DFT results

IrTa in #51 by TASK (remark: not checked against measurements; the lattice has imaginary phonons at 295 K in one or more functionals) => ballistic-limit conductance per cross-sectional area, current crossing the (001) plane 0.722 ×10¹⁵ S/m², ballistic-limit conductance per cross-sectional area, current crossing the (100) plane 0.623 ×10¹⁵ S/m², ballistic-limit conductance per cross-sectional area, current crossing the (010) plane 0.953 ×10¹⁵ S/m², ballistic-limit conductance per cross-sectional area, current crossing the (110) plane 0.952 ×10¹⁵ S/m², ballistic-limit conductance per cross-sectional area, current crossing the (101) plane 0.722 ×10¹⁵ S/m², ballistic-limit conductance per cross-sectional area, current crossing the (011) plane 0.958 ×10¹⁵ S/m²